DFT results

Q: What does WC give for magnesium dihydride (MgH₂) (space group Imma) (initial structure: Imma) (remark: doubtful: it includes the strain energy of another functional's geometry)?
A: The total energy with respect to the rutile-type structure is 129.6 meV per atom.

Task: estimate the GFN1-xTB (tight binding) result for fluorite ruthenium oxide.
Answer: total energy with respect to the rutile-type structure 352.0 meV per atom

Task: estimate the WC result for anatase TiO2 (space group I41/amd) (remark: doubtful: it includes the strain energy of another functional's geometry).
Answer: total energy with respect to the rutile-type structure -17.81 meV per atom

Task: estimate the PBEsol result for hafnium dioxide (HfO₂) (space group I4₁/amd).
Answer: total energy with respect to the rutile-type structure 332.0 meV per atom